First-principles data

Compound, Theory, Remark, Result
gaseous Cr(PF3)4, PBE0-D3(BJ), -, energy of the quintet relative to the singlet 8.0 kJ/mol; energy of the triplet relative to the singlet 26.9 kJ mol⁻¹
gaseous [MoEt4]2, ωB97M-V//PBE0-D3(BJ), spin-contaminated; a ground state's spin is unsure, energy of the quintet relative to the singlet 0.2 kJ/mol